Calculated properties

1. VNbO4 [P-421m]: DFT (r2SCAN) unit-cell parameter a 4.679 angstrom, lattice constant c 6.036 angstrom, crystallographic density D$_x$ 5.223 g/cm3, average nearest-neighbor distance ⟨d$_{NN}$⟩ 1.962 angstrom, smallest separation between any vanadium atom and another atom 1.968 angstrom
2. NbMo3S4Se4 [P-6m2]: r2SCAN+D3(BJ) unit-cell parameter a 3.272 angstrom, lattice constant c 25.16 angstrom, crystallographic density D$_x$ 5.875 g/cm3, average nearest-neighbor distance ⟨d$_{NN}$⟩ 2.472 angstrom